Within r2SCAN+rVV10, La2PbTe (No. 166) is found to have an atomic volume of 35.3 Å³/atom.

Within DFT (r2SCAN), Mg4Al6O12Se (I-43m) is found to have a bulk modulus B0 of 107 GPa.